Crystal & Space group & System & Theory & Remark & Result \\
\hline
amorphous multicomponent oxide with In, Ga and Zn cations in a mole ratio of 2:1:1 & - & O atom (bonded to 2 In and 1 Ga; 3.14 Å from the defect) at an O vacancy holding one H (charge -1; as H on metal; the missing O was bonded to 2 Ga and 1 Zn; nearest metals Ga at 1.7 Å, Ga at 1.9 Å, Zn at 2.4 Å, Ga at 2.6 Å and Ga at 3.7 Å) & LAK on r²SCAN geometries & such values missed their lab check; a learned potential made the glass; the structure isn't a minimum in HSE06; metals trap two of the electrons, and in HSE06 such forms are almost never as stable as charge +1 & quadrupole coupling C_Q of ¹⁷O 4.37 MHz \\
clean Si(001) 2×1 & - & reaction BH3(g) → BH2* + H* (dissociative adsorption; BH2 goes to the As atom and H to the Si atom) at the two atoms of one dimer (bare Si and bare As), 2.36 nm² cell & transition-state theory on r²SCAN+rVV10 & this method missed its lab check on barriers; a barrierless path may exist; a higher saddle may lie on the way; the adsorbed state is at another site; the saddle may be that of another motion & log10 of the rate constant of crossing the barrier in s⁻¹ (from the adsorbed state, 400 °C) 3.6; log10 of the rate constant of crossing the barrier in s⁻¹ (from the adsorbed state, 600 °C) 5.8; log10 of the rate constant of crossing the barrier in s⁻¹ (from the adsorbed state, 800 °C) 7.2; log10 of the rate constant of crossing the barrier in s⁻¹ (from the adsorbed state, 1000 °C) 8.1 \\
amorphous multicomponent oxide with In, Ga and Zn cations in a mole ratio of 10:1:1 & - & In atom (bonded to 5 O and 1 H; to 6 O without the defect; 2.20 Å from the defect) at interstitial H (charge -1; as H on metal; nearest metals In at 1.7 Å, In at 2.2 Å, Zn at 2.3 Å, Zn at 3.4 Å and In at 3.5 Å) & LAK on r²SCAN geometries & such values missed their lab check, which had only other elements; a learned potential made the glass; usually not the lowest form at this charge; includes a lasting rearrangement of the glass & quadrupole coupling C_Q of ¹¹⁵In -263 MHz \\
4H-SiC & - & O$_\text{C}$ center, 4H polytype, hexagonal (h) C site, neutral, O relaxed off the site, averaged over directions & HSE06 (partly with r²SCAN force constants) + T-matrix and Boltzmann transport & the same calculation in r2SCAN missed its lab check; from a small supercell, whose images affect the defect strongly & threshold defect concentration (lowering the lattice thermal conductivity at 300 K by 10%) 1.8e+18 cm⁻³; threshold defect concentration (lowering the lattice thermal conductivity at 300 K by 50%) 3.7e+19 cm⁻³ \\
monoclinic HfO$_{2}$ & P2$_{1}$/c, no. 14 & Si$_\text{Hf}$-O$_\text{i}$ associate, charge +1, spin 1/2, about C1 symmetry, nucleus: O with 1 Si at 1.77 Å and 2 Hf at 2.08 to 2.18 Å, 2.28 Å from the atom with the most spin & hybrid DFT (HSE06) & - & net p spin on the atom (in its PAW sphere) 0.073 electrons \\
amorphous multicomponent oxide with In, Ga and Zn cations in a mole ratio of 2:2:1 & - & Ga atom (bonded to 5 O at 1.82 to 2.10 Å), defect-free, quenched sample 7 & HSE06 on r²SCAN geometries & such values missed their lab check; a learned potential made the glass & quadrupole coupling C_Q of ⁷¹Ga 13.9 MHz \\
the aqueous cleavage of the Si-Si bond of Si(OH)-Si at a corner of a ten-atom cage cut from silicon and capped with H, as on a (111) face (a cluster model of silicon) by F⁻ & - & 3 further explicit waters, etchant at 1 mol/L, associative path & r²SCAN-D4/SMD//B3LYP-D4 & this method missed its lab check & Gibbs energy of the reactant complex relative to the separated reactants (25 °C) 12.7 kJ/mol; Gibbs energy of the first transition state relative to the separated reactants (Si-F forms, 25 °C) 41.4 kJ/mol; Gibbs energy of the first intermediate relative to the separated reactants (adduct, 25 °C) 33.2 kJ/mol; Gibbs energy of the second intermediate relative to the separated reactants (with the bond broken and a new group on the center, 25 °C) 52.8 kJ/mol; Gibbs energy of the third transition state relative to the separated reactants (H transfer, 25 °C) 55.2 kJ/mol; Gibbs energy of the product complex relative to the separated reactants (25 °C) -42.0 kJ/mol \\
wurtzite AlN(0001) film sandwiched between two Pt(111) electrodes under short-circuit boundary conditions & - & 12 cation planes thick, fcc Pt strained to fit the film, abrupt single-domain model & r²SCAN+rVV10 & not checked against measurements; an electrode reconstructed & out-of-plane polarization in the film's middle as a share of the bulk's 100 % \\
SiO adsorbed on the Mo (111) facet & - & - & optB88-vdW//rev-vdW-DF2 & the same calculation in rev-vdW-DF2 missed its lab check on binding energies & harmonic free energy of adsorption at 10 Pa (200 °C) -2.74 eV; harmonic free energy of adsorption at 10 Pa (300 °C) -2.50 eV; harmonic free energy of adsorption at 10 Pa (400 °C) -2.25 eV \\
wurtzite AlN with La on 8.33% of the cation sites, with the dopants filling adjacent basal planes in turn & - & stress-free, Al44La4N48 cell & r²SCAN+rVV10 & - & static permittivity perpendicular to c (at fixed strain) 9.67; static permittivity along c (at fixed strain) 10.96 \\
nitrogen–germanium neutral-atom pair in isolation & - & lowest electronic state found, relative to the separate atoms & scalar-relativistic Hartree-Fock & not checked against measurements & interaction energy (0.125 Å apart) 10636.6 eV; interaction energy (0.15 Å apart) 7656.8 eV; interaction energy (0.2 Å apart) 4349.7 eV; interaction energy (0.25 Å apart) 2734.0 eV; interaction energy (0.3 Å apart) 1856.3 eV; interaction energy (0.35 Å apart) 1289.1 eV \\
V_C near the interface of 4H-SiC with SiO$_{2}$ on both polar c-plane faces & - & 0.6 Å into the 4H-SiC from interface 2, the C face, (000-1), of 4H-SiC against SiO2, at a site bonded to 4 Si & hybrid DFT (HSE06) & one site in one model; the defect moves or rebonds away from this site; this method missed its lab check & effective correlation energy U (charge +1) 0.50 eV; effective correlation energy U (charge 0) 1.04 eV \\
bond-breaking step that turns adsorbed Al(C$_{2}$H$_{5}$)Br$_{2}$ into adsorbed Al(C$_{2}$H$_{5}$)Br plus bromine adatom on Al/Sc-terminated Al$_{3}$Sc(111) & - & - & optB88-vdW//rev-vdW-DF2 & this method puts whole depositions too far uphill & reaction energy (each species adsorbed separately) -0.08 eV \\
a-In$_{2}$O$_{3}$ & - & O atom (bonded to 3 In at 2.08 to 2.20 Å) (the higher in coupling of 2 such), defect-free, quenched sample 1 & DFT (r2SCAN) & such values missed their lab check; a learned potential made the glass & quadrupole coupling C_Q of ¹⁷O 3.47 MHz; field-gradient asymmetry η 0.81 \\
gaseous AuCl(C2H4) & - & name: chloro(ethylene)gold & binary-encounter-Bethe (BEB) theory on Hartree-Fock orbitals with an ωB97M-V threshold & not checked against measurements; Hartree-Fock's electronic state may differ from DFT's & electron-impact ionization rate coefficient (Maxwellian electrons, kT = 2 eV) 4.2e-16 m³/s; electron-impact ionization rate coefficient (Maxwellian electrons, kT = 3 eV) 3.2e-15 m³/s; electron-impact ionization rate coefficient (Maxwellian electrons, kT = 5 eV) 2e-14 m³/s; electron-impact ionization rate coefficient (Maxwellian electrons, kT = 10 eV) 1e-13 m³/s \\
wurtzite CdSe & P63mc & Al on Cd's site & HSE06 + a hydrogenic model with r²SCAN's band mass & spin-orbit coupling matters here, and is left out; this method missed its lab check & transition level above valence band (+1/0) 1.57 eV; transition level below conduction band (+1/0) 0.02 eV \\
F on O's site in amorphous In-Ga-Zn oxide (In:Ga:Zn = 4:2:3) & - & at an O site originally bonded to Ga at 1.85 Å, In at 2.09 Å, In at 2.14 Å & DFT (r2SCAN) & a learned potential made the glass; not checked against measurements; one site in one model & reaction energy of filling the O vacancy (negative if favourable) (from ½F2, charge 0 when empty and +1 when filled, Fermi level at the conduction band minimum) -5.14 eV; reaction energy of filling the O vacancy (negative if favourable) (from ½F2, charge +2 when empty and +1 when filled, Fermi level at the conduction band minimum) -4.53 eV \\
gaseous Ir(PF3)3⁻ & - & anion of: tris(trifluorophosphine)iridium & ωB97M-V//ωB97X-D3(BJ) & - & ground-state spin multiplicity 1 \\
amorphous indium zinc oxide with an atomic In:Zn ratio of 1:2 & - & Zn atom (bonded to 4 O at 1.97 to 2.07 Å), defect-free, quenched sample 1 & DFT (r2SCAN) & such values missed their lab check; a learned potential made the glass & quadrupole coupling C_Q of ⁶⁷Zn -17.0 MHz; field-gradient asymmetry η 0.35 \\
amorphous multicomponent oxide with In, Ga and Zn cations in a mole ratio of 5:1:3 & - & In atom (neighbours O at 2.17, 2.19, 2.23, 2.25 and 2.35 Å; H at 1.82 Å; nearest metal Zn at 3.08 Å; 1.82 Å from the defect) at an O vacancy holding two H (charge 0; as two H on metals; the missing O was bonded to 2 In and 1 Zn; nearest metals In at 2.1 Å, In at 2.1 Å, Zn at 2.2 Å, In at 3.2 Å and Zn at 3.2 Å) & LAK on r²SCAN geometries & such values missed their lab check, which had only other elements; a learned potential made the glass & quadrupole coupling C_Q of ¹¹⁵In -253 MHz; field-gradient asymmetry η 0.73 \\
amorphous In-Ga-Zn oxide (In:Ga:Zn = 1:3:2) & - & O atom (bonded to 2 Ga and 1 Zn; 2.88 Å from the defect) at interstitial H (charge -1; as H on metal; nearest metals Zn at 1.6 Å, In at 2.1 Å, Ga at 2.4 Å, Ga at 3.1 Å and Ga at 3.2 Å) & LAK on r²SCAN geometries & such values missed their lab check; a learned potential made the glass; usually not the lowest form at this charge; includes a lasting rearrangement of the glass & quadrupole coupling C_Q of ¹⁷O 4.86 MHz \\
isolated neutral Tl–Tl atom pair & - & lowest electronic state found, head-on collision, by centre-of-mass energy & scalar-relativistic ωB97M-V & not checked against measurements; lacks spin-orbit coupling, which matters here & distance of closest approach (at 1 eV) 2.266 Å; distance of closest approach (at 3 eV) 2.108 Å; distance of closest approach (at 10 eV) 1.869 Å; distance of closest approach (at 30 eV) 1.620 Å; distance of closest approach (at 100 eV) 1.337 Å \\
gaseous Zr(iPr)Cl3⁺ & - & doublet, cation of: trichloro(isopropyl)zirconium & ωB97X-D3(BJ) & - & Zr-C distance (center to ligand) 2.406 Å; shortest Zr-Cl distance (center to ligand) 2.276 Å; longest Zr-Cl distance (center to ligand) 2.288 Å; smallest C-Zr-Cl angle 104 degrees; largest C-Zr-Cl angle 116 degrees; smallest Cl-Zr-Cl angle 109 degrees \\
sigma-5 (310)[001] symmetric tilt grain boundary in fcc Ir with Si impurity & - & one solute atom per 0.94 nm² & DFT (r2SCAN) & not checked against measurements & free-surface segregation energy from a substitutional site in bulk Ir (negative if bound) (solute at its most stable site on either fracture surface) -2.07 eV \\